Relaxed structures from a DFT study of Si on In's site next to a vacancy of Ga in InGaAs2 (P-4m2); In and Ga in alternate (001) planes (the real alloy is mostly random)

They can include metastable forms, forms that only their symmetry keeps from distorting, and reference structures, such as a clean host or a free molecule. Many lattices were held, and may come from another functional. Learned potentials proposed many of the starting structures, and made any amorphous part.

A supercell with the defect (32 As, 15 Ga, 15 In and 1 Si atoms, charge -2), relaxed in r2SCAN:
63
Lattice="8.306 -8.306 0 8.306 8.306 0 0 0 11.8449" pbc="T T T"
In 8.295 -8.252 0.022
In 4.166 -4.152 0.009
In 4.177 0.044 0.049
In 8.307 -3.995 0.058
In 12.489 -4.001 0.103
In 12.442 -0.098 0.121
As 8.308 1.917 1.45
As 8.399 -1.809 1.538
As 8.331 -6.152 1.618
As 4.136 -2.069 1.596
As 4.127 2.125 1.616
As 12.465 2.079 1.602
As 8.333 6.225 1.59
As 12.322 -2.052 1.807
Ga 6.275 -2.01 2.844
Ga 14.505 -2.085 2.877
Ga 6.219 2.032 2.93
Ga 6.242 -6.224 2.974
Ga 10.403 1.9 3.006
Ga 10.384 6.19 2.978
Ga 10.386 -6.175 3.092
As 10.391 -0.284 4.114
As 10.38 -4.008 4.206
As 6.267 -4.107 4.292
As 2.08 -0.038 4.332
As 6.253 -0.008 4.333
As 14.534 -0.014 4.327
As 6.236 4.136 4.301
As 10.375 4.08 4.287
In 8.447 0.012 5.827
In 12.341 0.011 5.826
In 8.3 -8.286 5.928
In 4.17 -4.157 5.905
In 8.404 -4.178 5.869
In 12.368 -4.164 5.87
In 4.166 0.02 5.925
In 8.306 4.156 5.909
As 8.302 -6.218 7.542
As 4.178 -2.063 7.537
As 8.313 -2.07 7.481
As 12.429 -2.049 7.514
As 12.432 2.041 7.521
As 4.176 2.085 7.547
As 8.309 2.055 7.497
As 8.303 6.234 7.523
Ga 10.391 -6.213 8.909
Ga 2.082 -2.073 8.887
Ga 6.286 -2.097 8.898
Ga 10.34 -2.096 8.911
Ga 14.51 -2.069 8.877
Ga 6.27 2.097 8.9
Ga 10.34 2.056 8.916
Ga 14.516 2.057 8.885
As 10.392 4.149 10.248
As 6.248 -4.173 10.256
As 10.403 -4.15 10.302
As 2.099 0.002 10.264
As 6.346 0.018 10.338
As 14.487 -0.006 10.269
As 6.21 4.165 10.253
As 10.23 -0.015 10.408
Si 8.242 -0.031 11.837
In 8.3 4.138 11.829

A supercell with the defect (32 As, 15 Ga, 15 In and 1 Si atoms, charge -2), relaxed in HSE06:
63
Lattice="8.306 -8.306 0 8.306 8.306 0 0 0 11.8449" pbc="T T T"
In 8.296 -8.252 0.023
In 4.165 -4.15 0.009
In 4.177 0.045 0.048
In 8.307 -3.993 0.058
In 12.485 -3.997 0.106
In 12.443 -0.096 0.124
As 8.309 1.914 1.447
As 8.406 -1.808 1.538
As 8.331 -6.151 1.613
As 4.138 -2.067 1.592
As 4.127 2.126 1.612
As 12.463 2.082 1.599
As 8.332 6.224 1.585
As 12.311 -2.049 1.81
Ga 6.28 -2.01 2.845
Ga 14.504 -2.083 2.876
Ga 6.221 2.034 2.928
Ga 6.241 -6.223 2.971
Ga 10.402 1.9 3.01
Ga 10.384 6.193 2.976
Ga 10.386 -6.176 3.094
As 10.389 -0.291 4.115
As 10.385 -4.002 4.205
As 6.269 -4.107 4.295
As 2.078 -0.038 4.339
As 6.253 -0.007 4.337
As 14.532 -0.012 4.33
As 6.238 4.138 4.304
As 10.376 4.082 4.292
In 8.447 0.011 5.827
In 12.339 0.008 5.825
In 8.297 -8.288 5.928
In 4.173 -4.16 5.904
In 8.409 -4.177 5.865
In 12.37 -4.167 5.869
In 4.167 0.016 5.924
In 8.306 4.153 5.908
As 8.301 -6.217 7.536
As 4.179 -2.065 7.533
As 8.315 -2.07 7.477
As 12.431 -2.051 7.51
As 12.433 2.04 7.518
As 4.173 2.082 7.542
As 8.309 2.056 7.494
As 8.302 6.233 7.519
Ga 10.388 -6.213 8.909
Ga 2.081 -2.074 8.886
Ga 6.286 -2.097 8.896
Ga 10.343 -2.095 8.91
Ga 14.512 -2.07 8.88
Ga 6.267 2.095 8.898
Ga 10.342 2.055 8.917
Ga 14.517 2.057 8.886
As 6.247 -4.171 10.26
As 10.402 -4.149 10.305
As 2.099 0.002 10.268
As 6.347 0.017 10.341
As 14.488 -0.006 10.276
As 10.391 4.15 10.253
As 6.207 4.163 10.259
As 10.232 -0.014 10.411
Si 8.244 -0.031 11.833
In 8.299 4.134 11.829

A supercell with the defect (32 As, 15 Ga, 15 In and 1 Si atoms, charge -2), relaxed in PBEsol:
63
Lattice="8.306 -8.306 0 8.306 8.306 0 0 0 11.8449" pbc="T T T"
In 8.295 -8.245 0.025
In 4.166 -4.148 0.007
In 8.308 -3.979 0.067
In 12.486 -3.98 0.118
In 12.441 -0.098 0.13
In 4.179 0.053 0.053
As 8.311 1.919 1.452
As 8.334 -6.14 1.62
As 4.138 -2.066 1.597
As 8.428 -1.797 1.573
As 4.125 2.139 1.622
As 12.466 2.084 1.604
As 8.326 6.23 1.591
As 12.28 -2.035 1.85
Ga 6.28 -2.012 2.847
Ga 14.496 -2.084 2.88
Ga 6.222 2.035 2.929
Ga 6.243 -6.225 2.973
Ga 10.402 1.865 3.002
Ga 10.382 6.185 2.979
Ga 10.386 -6.158 3.1
As 10.394 -0.367 4.062
As 10.383 -3.956 4.184
As 6.273 -4.108 4.294
As 2.079 -0.031 4.331
As 6.255 -0.007 4.335
As 14.533 -0.013 4.33
As 6.235 4.14 4.305
As 10.377 4.059 4.281
In 8.462 -0.003 5.807
In 12.327 -0.002 5.81
In 8.3 -8.283 5.93
In 4.171 -4.159 5.902
In 8.412 -4.173 5.865
In 12.363 -4.154 5.867
In 4.165 0.023 5.924
In 8.311 4.154 5.908
As 8.302 -6.213 7.542
As 4.177 -2.062 7.533
As 8.317 -2.068 7.48
As 12.431 -2.044 7.515
As 8.311 2.043 7.483
As 12.428 2.031 7.508
As 4.17 2.093 7.541
As 8.304 6.235 7.522
Ga 10.389 -6.211 8.913
Ga 2.082 -2.075 8.888
Ga 6.284 -2.1 8.894
Ga 10.345 -2.098 8.913
Ga 14.514 -2.074 8.88
Ga 10.339 2.049 8.911
Ga 6.268 2.094 8.893
Ga 14.51 2.051 8.883
As 10.392 4.145 10.246
As 6.252 -4.174 10.259
As 10.406 -4.147 10.312
As 2.1 0.002 10.267
As 6.34 0.014 10.333
As 14.484 -0.013 10.275
As 6.204 4.163 10.261
As 10.24 -0.016 10.407
Si 8.244 -0.032 11.835
In 8.302 4.141 11.829

A supercell with the defect (32 As, 15 Ga, 15 In and 1 Si atoms, charge -2), relaxed in RPBE:
63
Lattice="8.306 -8.306 0 8.306 8.306 0 0 0 11.8449" pbc="T T T"
In 8.299 -8.237 0.026
In 4.167 -4.148 0.008
In 8.314 -3.964 0.079
In 12.488 -3.968 0.124
In 12.438 -0.108 0.13
In 4.182 0.056 0.056
As 8.309 1.915 1.446
As 8.336 -6.135 1.622
As 4.142 -2.066 1.601
As 8.457 -1.784 1.585
As 4.121 2.143 1.622
As 12.463 2.08 1.602
As 8.321 6.232 1.592
As 12.247 -2.035 1.868
Ga 6.293 -2.012 2.846
Ga 14.483 -2.082 2.878
Ga 6.223 2.034 2.928
Ga 6.242 -6.226 2.974
Ga 10.395 1.842 2.996
Ga 10.38 6.176 2.983
Ga 10.385 -6.144 3.108
As 10.391 -0.409 4.038
As 10.379 -3.913 4.152
As 6.276 -4.106 4.294
As 2.077 -0.03 4.329
As 6.255 -0.008 4.339
As 14.529 -0.014 4.332
As 10.378 4.039 4.276
As 6.235 4.139 4.302
In 8.474 -0.002 5.799
In 12.31 0 5.801
In 8.299 -8.282 5.931
In 4.172 -4.158 5.902
In 8.425 -4.166 5.859
In 12.352 -4.144 5.854
In 4.163 0.025 5.927
In 8.312 4.154 5.907
As 8.304 -6.209 7.539
As 4.179 -2.063 7.536
As 8.315 -2.064 7.479
As 12.429 -2.041 7.514
As 8.311 2.039 7.482
As 12.424 2.029 7.509
As 4.167 2.1 7.537
As 8.306 6.234 7.522
Ga 10.389 -6.212 8.915
Ga 2.084 -2.077 8.888
Ga 6.286 -2.103 8.898
Ga 10.343 -2.098 8.915
Ga 14.515 -2.076 8.877
Ga 10.338 2.043 8.915
Ga 14.51 2.049 8.883
Ga 6.266 2.088 8.894
As 10.393 4.143 10.246
As 6.258 -4.178 10.263
As 10.409 -4.15 10.315
As 2.103 -0.002 10.267
As 6.349 0.008 10.341
As 14.485 -0.016 10.276
As 6.203 4.161 10.261
As 10.232 -0.019 10.411
Si 8.249 -0.033 11.839
In 8.303 4.143 11.832
